Calculated properties

## P substituting for Ge near the interface between GeO2 and Ge(001), depth in Ge = 3.6 Å, relative to interface 1
TASK results
remark: one site in one model; a metastable level in HSE06; the same calculation in HSE06 missed its lab check
ε(+1/0) − E_VBM, Ge: 0.51 eV
ε(0/-1) − E_VBM, Ge: 0.32 eV